We ran DFT-PBE on Al2GaNSb2 (space group P3m1) (remark: doubtful: the cell isn't fully relaxed) and found that its density of states within about 0.2 eV of the Fermi level is 0.243 states/eV per atom.

We ran DFT-PBE on Mn2IrCu (space group Pmmm) (under uniaxial strain of +2.4% in the [100] direction) and found that its volume is 13.3 Å³/atom.

We ran SevenNet-0 (machine-learned potential) on Zn3SSe2 (space group I-4m2) and found that its energy of formation is -0.74 eV/atom.

We ran LDA (VWN) on Ti2CN (space group R-3m) (10 GPa) and found that its density of states within about 0.2 eV of the Fermi level is 0.313 states/eV per atom and its mean Fermi velocity is 6.261 10⁵ m/s.

We ran GW (G0W0 from PBE) on scheelite-type NaO4I (space group I4_1/a) ((001) biaxial strain, ε = +3%) and found that its computed smallest direct gap is 4.450 eV.

When L21 Co2FeIn is calculated with revPBE (remark: doubtful), the density of states within about 0.2 eV of the Fermi level is 0.443 states/eV per atom and the spin polarisation near the Fermi level is -5.46 %.

When TeMoO6 (space group P4/mmm) is calculated with DFT-PBEsol, the volume is 13.7 Å³/atom.

We ran DFT-PBEsol on BaCa2Sb2 (space group Cmc21) and found that its lattice constant a is 5.037 Å, its lattice constant b is 19.31 Å, its lattice constant c is 7.214 Å, its density is 4.365 g/cm³ and its mean distance to the nearest neighbour is 3.186 Å.

We ran DFT-r2SCAN on Cs2AgSbCl6 double perovskite (space group Fm-3m) ((110) biaxial strain, ε = +1%) and found that its computed band gap is 1.60 eV.

When TiVWGe6 (space group P2) (+2.4% uniaxial strain along [010], other dimensions held) is calculated with DFT-r2SCAN, the density of states within about 0.2 eV of the Fermi level is 0.456 states/eV per atom.

We ran DFT-PBEsol on CoCu (space group R-3m) (10 GPa) and found that its density of states within about 0.2 eV of the Fermi level is 0.974 states/eV per atom, its mean Fermi velocity is 3.421 10⁵ m/s, its spin polarisation near the Fermi level is -63.65 %, its largest spin moment on one atom is 1.488 μB and its enthalpy relative to the Cmmm structure is -62.00 meV/atom.

We ran DFT-PBEsol on hexagonal Pd2Ge (space group P-62m) ((10-10) biaxial strain, ε = +4.5%) and found that its volume is 15.2 Å³/atom.

We ran PBE0 on YLuCl6 (space group C2) (under uniaxial strain of +0.5% in the [100] direction) and found that its computed smallest direct gap is 6.926 eV.

We ran MACE-MPA-0 (machine-learned potential) on La2MgPb (space group P63/mmc) and found that its shear modulus (Hill average) is 12.14 GPa, its Young's modulus (Hill average) is 32.89 GPa, its elastic constant C11 is 51.15 GPa, its elastic constant C12 is 30.79 GPa, its elastic constant C13 is 29.59 GPa and its elastic constant C33 is 57.81 GPa.

We ran DFT-PBEsol on Ba2OsAlSe6 (space group Fm-3m) and found that its Poisson's ratio (Hill average) is 0.350, its longitudinal speed of sound in a polycrystal is 3.860 km/s, its transverse speed of sound in a polycrystal is 1.854 km/s and its elastic Debye temperature is 213.7 K.

When AlBN2 (space group P-4m2) ((100) biaxial strain, ε = -2%) is calculated with PBEsol+D3 (remark: doubtful), the hole mass (harmonic mean over directions) is 0.743 m_e.

When fluorite-type PtAl2 (space group Fm-3m) is calculated with DFT-PBEsol, the density of states within about 0.2 eV of the Fermi level is 0.390 states/eV per atom and the mean Fermi velocity is 9.981 10⁵ m/s.

When TiNbO4 (space group Cmmm) is calculated with DFT-PBE, the density is 4.997 g/cm³, the mean distance to the nearest neighbour is 2.003 Å, the lattice constant a is 6.683 Å, the lattice constant b is 6.825 Å, the lattice constant c is 2.984 Å and the mean distance from the Nb site to its 6 nearest neighbours is 2.040 Å.

When GaSb (under uniaxial strain of -2.4% in the [001] direction) is calculated with DFT-PBE, the volume is 29.7 Å³/atom.

When a two-dimensional structure of WS2 (in-plane strain: +3%, biaxial) is calculated with revPBE, the electron affinity is 4.38 eV.

We ran rigid-ion Morse (force field) on Ba2Zr2Ti3O12 (space group R-3) (remark: without LO-TO splitting) and found that its top optical phonon is 813 cm-1.

When Na3Li3Cl4I2 (space group P2/m) ((100) biaxial strain, ε = +3%) is calculated with DFT-PBEsol, the longest distance from Cl to its first shell of neighbours is 2.885 Å and the strain normal to the (100) plane is -1.950 %.

We ran DFT-r2SCAN on KScSn2O6 (space group Amm2) and found that its mean electron mass is 0.26 m_e.

When WN2 (space group P-6m2) (+2% uniaxial deformation along [1-100], cell otherwise fixed) is calculated with DFT-HSE06, the computed smallest direct gap is 1.948 eV.